{"compound": "hexagonal CdKSb", "space_group": "P6₃/mmc, no. 194", "method": "DFT-HSE06", "calculated minimum direct band gap [eV]": 0.83, "calculated electronic band gap Eg with SOC included [eV]": 0.61}